We ran EAM (force field) on AlAuZr (Imma) and found that its softest optical mode frequency at q = 0 (negative if unstable) is 34.40 cm^-1.
We ran DFT (r2SCAN) on HfGeS4 (I41/a) and found that its enthalpy of formation is -0.93 eV per atom.
When TaC2 (P6/mmm) (on the lattice of TaB2) is calculated with hybrid DFT (HSE06), the calculated band-gap energy is 0.00 eV.
We ran SCAN on AgCl$_6$Cs$_2$Ir (Fm$\bar{3}$m) and found that its hole effective mass (harmonic mean over directions) is 2.739 m_0.
When SnO2 (Fd-3m) (-3.6% uniaxial strain along [110], other dimensions held) is calculated with DFT (r2SCAN), the calculated band-gap energy is 2.69 eV. Experiment gives unstrained SnO2 (P42/mnm) a band gap of 3.64 eV.
When Sr3MoO6 (C2/m) (-0.75% uniaxial strain along [010]) is calculated with hybrid DFT (HSE06), the calculated band-gap energy is 3.66 eV.
When Si2Se3 (P-31m) is calculated with rev-vdW-DF2, the enthalpy of formation is -0.23 eV per atom.
We ran PET-MAD-S 1.6 (machine-learned potential) on YSn2 (Cmcm) (+2.4% biaxial strain in the (001) plane, other dimensions held) and found that its strain energy E$_s$ is 11.37 meV atom⁻¹ and its mean in-plane normal stress in the tension-positive convention is 2.749 GPa.